DFT-HSE06 gives Pb2Zn2SeTe3 (P-4m2) an onset of the high-absorption region (α ≥ 10/μm) of 1.864 eV, a reflectance at 589 nm of 32.59 %, a refractive index at a wavelength of 589 nm of 3.567, an imaginary part of the refractive index at 589 nm of 0.557, a refractive index at a wavelength of 193 nm of 1.261 and an imaginary part of the refractive index at 193 nm of 1.926.
GAM gives alpha-stannous selenide (applied [100]–[010] shear of +1.2%) an onset of the high-absorption region (α ≥ 10/μm) of 1.465 eV, a reflectance at 589 nm of 49.65 %, a refractive index at a wavelength of 589 nm of 4.748, an imaginary part of the refractive index at 589 nm of 2.163, a refractive index at a wavelength of 193 nm of 0.875 and an imaginary part of the refractive index at 193 nm of 2.023. Experimentally, unstrained SnSe (Pnma) has a refractive index of 3.8 (at 589 nm).
rev-vdW-DF2 predicts that MoO3-II (P21/m) (-1% biaxial strain in the (001) plane) has an onset of the high-absorption region (α ≥ 10/μm) of 2.959 eV, a reflectance at 589 nm of 23.73 %, a refractive index at a wavelength of 589 nm of 2.900, an imaginary part of the refractive index at 589 nm of 0.000, a refractive index at a wavelength of 193 nm of 1.754 and an imaginary part of the refractive index at 193 nm of 1.019. When unstrained MoO3 (Pnma) is measured, the refractive index is 2.3.
rev-vdW-DF2+U gives GeSnO$_3$ (Pm$\bar{3}$m, #221) an onset of the high-absorption region (α ≥ 10/μm) of 2.915 eV, a reflectance at 589 nm of 26.04 %, a refractive index at a wavelength of 589 nm of 3.084, an imaginary part of the refractive index at 589 nm of 0.000, a refractive index at a wavelength of 193 nm of 0.763 and an imaginary part of the refractive index at 193 nm of 1.159.